crystal & case & method & remark & overall free-energy barrier ΔG‡ (25 °C, largest climb from the reactants or any earlier minimum) [kJ/mol] & log10 of the Eyring rate constant per bond (s⁻¹) at 25 °C and 1 M etchant \\
\hline
the aqueous cleavage of the Sn-O bond of Sn(OH)3-OZn(OH)(H2O)2 (a cluster model of an oxide of In, Ga, Zn or Sn, such as IGZO or ITO) by HF & 3 further explicit waters, etchant at 1 mol/L, a path on which the metal first binds the new group & ωB97M-V/C-PCM//B3LYP-D4 & this method missed its lab check; the metal has fewer neighbors than in many solids, so may react far more easily than its film; the metal may hold too few waters; ωB97M-V's barriers on metals are below measured ones; forms with a further bridge, which can be much lower, were left out & 60.8 & 2.1 \\